Computed values

Y₅SiSe₄ [I4/m]
functional: HSE06
density of states within about 0.2 eV of the Fermi level: 0.357 states/eV per atom

Cd₄ZnS₄Se (11-20) surface [R3m], 6.1 Å thick layer
functional: HSE06
surface energy: 0.42 J/m²

KScSe₂ (11-20) surface [R3m], 5.9 Å thick layer
functional: HSE12s
calculated band gap: 2.38 eV

CrIr₅ (10-10) surface [P-62m], 8.1 Å thick layer
functional: PBEsol
mean distance to the nearest neighbour: 2.556 Å
distance between the film's outermost nuclei: 6.516 Å
shortest distance between two atoms: 2.539 Å

Ir₃Zn₂Ga (010) surface [Cmmm], 6.4 Å thick layer
functional: r2SCAN
density of states within about 0.2 eV of the Fermi level: 0.637 states/eV per atom

Ge₂Si₃ (110) surface [C2/c], H-terminated 9.3 Å slab
functional: PBEsol
electron affinity: 3.49 eV

Mn2ZnO6 [P-31m], neutral O vacancy, 27-atom cell
functional: MS-PBEl
density of states within about 0.4 eV of the Fermi level: 0.345 states/eV per atom
spin polarisation near the Fermi level: 96.50 %
net spin moment of the cell: 14 μB
largest spin moment on one atom: 2.557 μB

Au₂AgIn₂ [Pmmn]
functional: vdW-DF-cx
density of states within about 0.4 eV of the Fermi level: 0.338 states/eV per atom

BaWO4 [C2/c], Ca substituting for W, 1 in 4
functional: PBEsol+U
remark: doubtful
calculated widest gap near the Fermi level: 2.752 eV

Ti2WMoTe8 [P-6m2], neutral Mo vacancy, 48-atom cell, from the pure elements
functional: rVV10
defect formation energy: 2.59 eV

L21 TiPd₂In (110) surface, 11.2 Å thick layer
functional: HSE06
remark: doubtful: it includes the strain energy of another functional's geometry
surface energy: 1.40 J/m²

TaAlN₂ (11-20) surface [P3m1], 6.2 Å thick layer
functional: HSEsol
ionization potential: 3.96 eV

TiRh4Zn2Ge [P4/mmm]
functional: SOGGA
density of states within about 0.4 eV of the Fermi level: 0.349 states/eV per atom

Pt₅S₅Se₄Te [P3m1]
functional: TM
density of states within about 0.4 eV of the Fermi level: 0.246 states/eV per atom

Fe6Co2PtNi [P4mm]
functional: r2SCAN
remark: doubtful: it includes the strain energy of another functional's geometry
energy of formation: -0.14 eV per atom

Pd₅SnP [P4/mmm], Ge substituting for Sn, on 1 of 4 sublattice sites
functional: PBEsol
substitution energy: 0.62 eV

Ca2PbBr6 [P-31m], (10-11) surface, 9.0 Å film
functional: HSE06
calculated band gap: 4.56 eV

AgAl8 [I4/mmm], (101) surface, 10.9 Å film
functional: r2SCAN
work function: 4.28 eV

Nb4Te5S [Cm]
functional: r2SCAN
density of states within about 0.4 eV of the Fermi level: 0.462 states/eV per atom

Cu₂InBi₂Se₂O₄ [I4/mmm], Fe substituting for Bi, on 1 of 8 sublattice sites
functional: r²SCAN+rVV10
density of states within about 0.4 eV of the Fermi level: 0.229 states/eV per atom
spin polarisation near the Fermi level: -1.96 %
net spin moment of the cell: 3.041 μB
largest spin moment on one atom: 2.607 μB

Mn₅ZnGa₂ (100) surface [I4/mmm], 5.6 Å thick layer
functional: PBEsol
remark: doubtful
largest spin moment on one atom: 3.059 μB

KLi₆BiO₆ [R-3m], neutral Li vacancy, 28-atom supercell, referenced to the pure elements
functional: SevenNet-0 (machine-learned potential)
defect formation energy: 3.37 eV

Cr₄GeC₂As (11-20) surface [P-6m2], 5.9 Å thick layer
functional: r2SCAN
remark: doubtful
work function: 4.70 eV

Ba₄Zn₄P₂BiSbO₂ [P1]
functional: B3LYP
calculated band gap: 1.38 eV

Hg₂Zn₂S₃Te [Pm], Sb substituting for S (site 3 of 6), on 1 of 12 sublattice sites
functional: r²SCAN+SOC
remark: doubtful: it includes the strain energy of another functional's geometry
substitution energy: 1.46 eV

HgTlCl (100) surface [P4/nmm], 8.7 Å thick layer
functional: PBEsol
ionization potential: 5.17 eV

TaW₃S₇Se [Pm]
functional: HSE06+D3(BJ)
density of states within about 0.4 eV of the Fermi level: 0.192 states/eV per atom

CaC₆ [P6₃/mmc], neutral C vacancy, 42-atom supercell, Ca-rich conditions
functional: HSE06
remark: doubtful: it includes the strain energy of another functional's geometry
defect formation energy: 3.74 eV

MnFe₅CoGe [Pm]
functional: HISS
calculated band gap: 0.00 eV

Ca₂Zn₄Al₃Sn [C222]
functional: SG4
energy of formation: -0.29 eV per atom

Cd₃ZnS₃Te (010) surface [Cm], 6.2 Å thick layer
functional: LDA
calculated band gap: 2.01 eV

LaIrGe [P63/mmc], (11-20) surface, 8.5 Å film
functional: HSE06
work function: 3.71 eV